Simulation summary

1. reaction Co(acac)3* → Co(acac)2* + acac* on Al/Co-terminated CoAl(110), acac: acetylacetonate: rev-vdW-DF2 (remark: DFT didn't follow the whole path) Co–O distance in the transition state, breaking bond 2.11 Å, absolute value of the transition-state imaginary frequency, frozen slab 98 1/cm, net adsorbate charge at the transition state from Bader analysis -2.24 e, zero-point energy contribution to the forward activation barrier -0.06 eV
2. amorphous Si₃N₄ surface with 4.3 NH₂ nm⁻² and 4.3 NH nm⁻², reaction N-H* + Si2Cl6 → N-Si(SiCl3)Cl2* + HCl, lateral cell area 1.16 nm², under 10 Pa of gas: transition-state theory on optB88-vdW//r²SCAN+rVV10 (remark: r2SCAN+rVV10 missed its lab check on sticking probabilities; its edge-sharing tetrahedra may be unusually reactive; one patch of a glass that a learned potential made; the adsorbed by-product has given its proton to another atom; the slab has a lower form) log10 of the rate constant of the reverse reaction in s⁻¹ at 250 °C 6.0
3. InGaZnO₄ (amorphous, bare surface), surface Ga atom (bonded to 3 O, and to N of the adsorbate; 1.8 Å below the adsorbate-free surface's top heavy atom) beside intact adsorbed SiMe3(NHSiMe3), surface concentration Γ = 0.86 nm⁻²: r²SCAN ΔSCF on r²SCAN+rVV10 geometries (remark: its lab check passed, but had no case like this; one small patch, and a learned potential made the glass; a bond of the surface opens) EB(Ga 2p3/2) − EB(substrate Ga 2p3/2) 0.08 eV, ΔBE_initial(Ga 2p3/2) vs. substrate peak 0.01 eV, final-state contribution to the Ga 2p3/2 core-level shift relative to the substrate peak 0.07 eV
4. Σ57 (227)[1-10] symmetric tilt grain boundary in CsCl-type IrAl: r2SCAN (remark: not checked against measurements) grain boundary energy 1.495 J m-2, ΔV/A 0.54 Å
5. an adlayer of SiH on Rh(111), 1.01 nm² cell: rev-vdW-DF2 (remark: the surface itself rearranges) average formation energy per adsorbed species at 11.9 per square nanometre, relative to SiH₄ and H₂ in the gas phase -1.52 eV
6. LaRhZn intermetallic (Pnma), r2SCAN-relaxed structure, b < a < c: PBEsol + Boltzmann transport with a constant mean free path (remark: the same calculation in r2SCAN missed its lab check; so anisotropic that a polycrystal's value can lie far from the mean) nH(295 K) from the magnitude of the mean Hall coefficient 1.70 ×10²² cm⁻³, Hall mobility μH at 295 K per nanometer of mean free path 1.53 cm2/V·s
7. (2×1)-reconstructed Si(100) with each dimer atom capped by a single H compared with amorphous SiO₂ bearing 4.1 OH/nm², initial uptake of tricarbonyl(trimethylenemethane)ruthenium after the inhibitor (dimethylamino)trimethylsilane (100 Pa; a layer with a one-molecule gap in each cell wherever it stays), precursor pressure at the surface 10 Pa: transition-state theory on optB88-vdW//r²SCAN+rVV10 (no better than guessing on published processes) (remark: r2SCAN+rVV10 missed its lab check on sticking probabilities; first steps on ideal surfaces, not a film's selectivity; one patch of a glass that a learned potential made; the reference surface relaxed to a lower form; the slab has a lower form; this approach missed its lab check on selectivity; uptake on H-terminated Si is rough; uptake on SiO2 is rough) common logarithm of the H-terminated Si to SiO₂ uptake-rate ratio at T = 150 °C -0.7
8. isolated neutral In–Sb diatomic system, b = 0 trajectory on the lowest electronic state found, as a function of relative translational energy: scalar-relativistic Hartree-Fock (remark: not checked against measurements) distance of closest approach r0 at E = 1000 eV 0.731 Å, distance of closest approach r0 at E = 3000 eV 0.527 Å
9. InP (indium phosphide) (F4̄3m), magnesium on an indium site at a coherent twin boundary (CTB) on (111), rotational twin, defect charge q = -1: r²SCAN (VASP) (remark: not checked against measurements; uncertain by about 0.005 eV from the potential step across the fault) dopant segregation energy at the site closest to the fault plane, taken from the side of the polar fault with the lower dopant energy, negative values meaning segregation is favored 0.000 eV, minimum segregation energy over sites near the planar fault, for the side of the polar fault on which the defect has the lower energy, negative if bound to the fault -0.002 eV
10. an antiparallel bilayer of MoSe2 on WSe2 midway between AbA BaB and AbA CbC stacking, sites lettered from the bottom, anions in capitals, strained to a common lattice: RPA@PBEsol on r²SCAN+rVV10 geometries (remark: not checked against measurements; sensitive to the layer spacing, which this method didn't relax) ΔE relative to AbA BaB stacking 22.55 meV per unit cell
11. one phosphorus atom on defect-free free-standing single-layer hexagonal BN: rev-vdW-DF2 on r²SCAN+rVV10 geometries (remark: r2SCAN+rVV10 missed the one such barrier measured; bonds of the sheet break open; the guest pulls one of the sheet's atoms from its place; partly strain, at r2SCAN+rVV10's lattice constant) transition-state energy ETS for penetration (isolated-atom reference) 5.48 eV
12. the gas-phase dissociative ionization e⁻ + RuO2F2 → RuO2F + F⁺ + 2 e⁻: B2GP-PLYP-D3(BJ)//ωB97X-D3(BJ) (remark: not checked against measurements) thermochemical threshold at 0 K 20.54 eV